DFT results

Calculations on Li2AgPS4 [I-42m, tetragonal] with MACE-MPA-0 (machine-learned potential) yield an elastic constant C44 of 13.90 GPa, a polycrystalline Poisson's ratio ν (Hill average) of 0.323, a v_L (polycrystal) of 4.152 km s⁻¹, a transverse sound velocity v_t of the polycrystalline aggregate of 2.124 km s⁻¹ and a Debye temperature derived from elastic moduli of 259.2 K.
Calculations on Ga3AlBP5 [R3m, rhombohedral] with PET-MAD-S 1.6 (machine-learned potential) yield an elastic constant C44 of 52.95 GPa, a polycrystalline Poisson's ratio ν (Hill average) of 0.236, a calculated Vickers hardness (empirical relation) of 8.746 GPa, a v_L (polycrystal) of 6.825 km s⁻¹, a transverse sound velocity v_t of the polycrystalline aggregate of 4.011 km s⁻¹ and a Debye temperature derived from elastic moduli of 500.2 K.
With PBEsol, we obtain for ScInC [R-3m, rhombohedral] an elastic constant C44 of 10.37 GPa, a polycrystalline Poisson's ratio ν (Hill average) of 0.387, a v_L (polycrystal) of 4.372 km s⁻¹, a transverse sound velocity v_t of the polycrystalline aggregate of 1.875 km s⁻¹ and a Debye temperature derived from elastic moduli of 247.8 K.
Calculations on BaNiCuSi [P63mc] with PET-OMat-S (machine-learned potential) yield an elastic constant C44 of 12.05 GPa, a polycrystalline Poisson's ratio ν (Hill average) of 0.313, a v_L (polycrystal) of 4.195 km s⁻¹, a transverse sound velocity v_t of the polycrystalline aggregate of 2.189 km s⁻¹ and a Debye temperature derived from elastic moduli of 265.1 K.
Calculations on CdZn3S2Te2 [R3m, rhombohedral] with PET-OMat-S (machine-learned potential) yield an elastic constant C44 of 15.99 GPa, a polycrystalline Poisson's ratio ν (Hill average) of 0.316, a v_L (polycrystal) of 3.824 km s⁻¹, a transverse sound velocity v_t of the polycrystalline aggregate of 1.985 km s⁻¹ and a Debye temperature derived from elastic moduli of 222.8 K.
Calculations on Mg3Cd3Zn2O8 [P4mm, tetragonal] with MACE-MPA-0 (machine-learned potential) yield an elastic constant C44 of 58.52 GPa, a polycrystalline Poisson's ratio ν (Hill average) of 0.323, a v_L (polycrystal) of 5.874 km s⁻¹, a transverse sound velocity v_t of the polycrystalline aggregate of 3.003 km s⁻¹ and a Debye temperature derived from elastic moduli of 444.2 K.
Calculations on HfMgB4 [P6/mmm, hexagonal] (1/1 superlattice) with MACE-MPA-0 (machine-learned potential) yield an elastic constant C44 of 70.20 GPa, a polycrystalline Poisson's ratio ν (Hill average) of 0.191, a v_L (polycrystal) of 6.711 km s⁻¹, a transverse sound velocity v_t of the polycrystalline aggregate of 4.147 km s⁻¹ and a Debye temperature derived from elastic moduli of 639.1 K.
With PET-MAD-S 1.6 (machine-learned potential), we obtain for BaGa3Si [I4mm, tetragonal] an elastic constant C44 of 42.84 GPa, a polycrystalline Poisson's ratio ν (Hill average) of 0.281, a v_L (polycrystal) of 3.938 km s⁻¹, a transverse sound velocity v_t of the polycrystalline aggregate of 2.172 km s⁻¹ and a Debye temperature derived from elastic moduli of 257.9 K.